First-principles data

AlSb(111)B covered by VH2(111); r2SCAN+rVV10 with HSE06 band edges (remark: this method failed a lab check: a barrier's change between two metals on one substrate); electron barrier 1.07 eV; hole barrier 0.481 eV